Simulation summary

[r2SCAN meta-GGA] CoNiAs₂ (space group P-3m1, no. 164): second-order elastic constant C11 = 229 GPa, second-order elastic constant C12 = 124 GPa, second-order elastic constant C13 = 104 GPa, second-order elastic constant C33 = 250 GPa, second-order elastic constant C44 = 77.2 GPa, second-order elastic constant C14 = 0.5 GPa